DFT results

1. K2UI8 (C2/m): r²SCAN+rVV10 energy above hull 68 meV/atom, cohesive energy 2.84 eV/atom, density 4.15 g/cm³, formation energy with spin-orbit coupling -1.059 eV/atom
2. monoclinic Ba5Bi5O13 (C2, no. 5): r2SCAN energy above hull 57 meV/atom, cohesive energy 4.56 eV/atom, density 7.66 g/cm³, formation energy with spin-orbit coupling -1.925 eV/atom
3. chalcopyrite InAlAs2 (I-42d): HSE06 calculated band gap 1.64 eV
4. hexagonal UPdGa (P-62m, no. 189): r2SCAN electrons per atom (filled shells, U 6d) 2.6, band centre from the Fermi level (filled shells, U 6d) -2.75 eV, electrons per atom (filled shells, U 5f) 3.0, band centre from the Fermi level (filled shells, U 5f) -0.61 eV, electrons per atom (filled shells, Pd 4d) 9.0, band centre from the Fermi level (filled shells, Pd 4d) -4.04 eV
5. gamma-Cd(OH)2: r2SCAN distance to the next valence band 0.00 eV
6. C14H18N4O12Zn (P-1): r²SCAN+rVV10 bulk over shear modulus 2.33, longitudinal sound speed 4.05 km/s, transverse sound speed 2.12 km/s, mean sound speed 2.37 km/s, Debye temperature 340 K, minimum lattice thermal conductivity 1.1 W/(m K)
7. tetragonal Zr3Pd4Bi2Sb2 (I-42m, no. 121): r2SCAN energy above hull 10 meV/atom, cohesive energy 4.63 eV/atom, density 8.72 g/cm³, formation energy with spin-orbit coupling -0.681 eV/atom
8. orthorhombic NiIr2Zn8 (Immm, no. 71): r2SCAN mean Bader basin volume (Ni) 13.2 Å³, mean Bader basin volume (Ir) 20.2 Å³, mean Bader basin volume (Zn) 12.3 Å³